VWN2 (Imm2)
functional: BLYP
DOS within ~0.2 eV of E_F: 0.526 states/eV per atom
mean magnitude of the group velocity on the Fermi surface: 3.817 10⁵ m/s

Hf1 O8 Sn3 (C222, No. 21)
functional: r²SCAN
cell parameter a: 5.635 Å
unit-cell parameter b: 10.39 Å
length of lattice vector c: 5.635 Å

dinickel germanide (Ni2Ge) (P63/mmc, No. 194)
functional: revPBE
DOS within ~0.4 eV of E_F: 0.590 states/eV per atom

wurtzite InN (P63mc), (10-10) surface, 12.2 Å film
functional: r²SCAN
ionisation energy: 5.13 eV